Simulation summary

Crystal & Space group & System & Method & Result & experiment \\
\hline
Mg2TiVIr2Zn2 & Pmn21 & 2 + 2 superlattice & r²SCAN & N(E) within ~0.4 eV of E$_F$ 0.564 states/eV per atom & - \\
Rb2LaReN4 & I-4 & - & HSEsol & theoretical bandgap energy 2.8 eV & - \\
orthorhombic AgCuLa$_4$Pd$_4$ & Pmmm & 1 + 1 superlattice & r²SCAN & N(E) within ~0.4 eV of E$_F$ 0.687 states/eV per atom & - \\
orthorhombic Al$_2$Ti & Cmmm & - & r²SCAN & theoretical bandgap energy 0.0 eV & - \\
tetragonal Co$_8$Lu$_2$NbV & P$\bar{4}$m2 & 1 + 1 superlattice & WC & N(E) within ~0.4 eV of E$_F$ 1.407 states/eV per atom; spin polarisation near the Fermi level -21.98 %; largest local magnetic moment (spin contribution) 0.893 μ_B & - \\
monoclinic AgCd$_2$In$_2$NaS$_6$ & Pm & 1 + 1 superlattice & PET-OMat-S (machine-learned potential) & isotropic shear modulus μ (Hill approximation) 14.42 GPa; Young's modulus (Voigt–Reuss–Hill average) 39.06 GPa; Poisson's ratio (Hill) 0.354; isotropic aggregate V$_P$ 3.956 km s⁻¹; aggregate shear-wave velocity V$_S$ 1.878 km s⁻¹; θ$_D$^el 211.4 K & - \\
ZrTiGe2 & Pmma & - & GGA-PBEsol & N(E) within ~0.4 eV of E$_F$ 0.563 states/eV per atom & - \\
scandium(III) selenide & - & 2D sheet & LDA & ionization energy 6.3 eV & - \\
BaCo3Pb2 & P6/mmm & - & GGA-PBEsol & density ρ 10.26 g/cm³; mean nearest-neighbour distance 2.735 Å; lattice constant a 5.862 Å; c-axis lattice parameter 3.962 Å; mean interatomic distance between cobalt and its 8 nearest neighbouring atoms 2.768 Å & - \\
Pb3SnS4 & Pmm2 & - & r²SCAN & formation enthalpy -0.6 eV atom⁻¹ & - \\
rhombohedral Br$_3$Cl$_3$GeLiNaPb & R3 & 1 + 1 superlattice & GGA-PBEsol & formation enthalpy -1.3 eV atom⁻¹ & - \\
rhombohedral Cu$_6$Mg$_4$PdPt & R$\bar{3}$m & 1 + 1 superlattice & GGA-PBEsol & volume 15 Å3/atom & - \\
orthorhombic Fe$_2$InY$_2$ & Cmmm & - & r²SCAN & N(E) within ~0.4 eV of E$_F$ 0.810 states/eV per atom & - \\
Ti2In & Cmcm & - & HSE & theoretical bandgap energy 0.0 eV & - \\
hexagonal AsGaHRb & P6$_3$mc & - & HSE & formation enthalpy -0.4 eV atom⁻¹ & - \\
tetragonal AuC$_4$CuRb$_2$ & P4/mmm & 2 + 2 superlattice & GGA-PBEsol & formation enthalpy 0.3 eV atom⁻¹ & - \\
tetragonal Au$_2$GeTe$_4$Zn & I$\bar{4}$ & - & GGA-PBEsol & volume 29 Å3/atom & - \\
B2 AlPd & Pm$\bar{3}$m & - & TM & N(E) within ~0.4 eV of E$_F$ 0.325 states/eV per atom & - \\
trigonal Co$_2$MgSn$_2$Zn$_3$ & P3m1 & - & GGA-PBEsol & formation enthalpy -0.1 eV atom⁻¹ & - \\
monoclinic Ge4SeSTe2 & Pm, No. 6 & 1 + 1 superlattice & LAK & median of the optical transition energies 2.874 eV & - \\
orthorhombic Lu$_2$MnNi$_2$ & Immm & - & r²SCAN & N(E) within ~0.4 eV of E$_F$ 0.703 states/eV per atom; spin polarisation near the Fermi level -17.14 %; largest local magnetic moment (spin contribution) 3.815 μ_B & - \\
B4 magnesium oxide & - & - & r²SCAN & theoretical bandgap energy 4.2 eV & MgO (rock salt, Fm-3m): band gap 7.7 eV \\
trigonal Co$_4$Ni$_6$PdPt & P3m1 & 1 + 1 superlattice & GGA-PBEsol & formation enthalpy 0.1 eV atom⁻¹ & - \\
cubic NiPtTi$_6$ & Pm$\bar{3}$ & 1 + 1 superlattice & GGA-PBEsol & N(E) within ~0.4 eV of E$_F$ 1.254 states/eV per atom & - \\